First-principles data

Calculations on Ru diffusion via vacancies in Mo2N (I4_1/amd, no. 141) (on Mo's site, paired with a vacancy of Mo) with r²SCAN (remark: this method missed its lab check; the host's order may not be its lowest; the perfect host can distort, which makes this less sure; may not be converged with the cell's size; a lower path may be missing) yield an activation energy of diffusion at a fixed vacancy concentration of 2.35 eV.
Calculations on an O atom (neighbours Ga at 1.89 Å (which has 4 O), Ga at 1.89 Å (4 O), In at 2.27 Å (5 O), In at 2.47 Å (6 O)) in amorphous In-Ga-O with In:Ga = 2:1 (defect-free, quenched sample 1) with r²SCAN ΔSCF (remark: not checked against measurements; a learned potential made the glass) yield a core-level O 1s binding-energy shift (relative to its element's mean in the defect-free film) of 1.03 eV.